DFT results

crystal & case & functional & remark & shortest Hf–O bond [Å] & maximum Hf–O bond length [Å] & d(Hf–F) [Å] & min. Hf-F bond length (F in adsorbate) [Å] & max. Hf-F bond length (substrate-adsorbate) [Å] \\
\hline
fluorinated (001)-oriented m-HfO$_{2}$ slab with 7.6 bridge-bonded F atoms per nm² & surface Hf atom (bonded to 5 O and F, and to 2 F of the adsorbate; 1.4 Å below the adsorbate-free surface's top heavy atom) beside reacted F2 (split into 2 × F (on Hf)), 0.95 nm⁻² coverage & r²SCAN+rVV10 & one of several forms of this termination; the surface is metastable, as it has a lower form; other products may be lower & 1.95 & 2.30 & 2.17 & 2.13 & 2.23 \\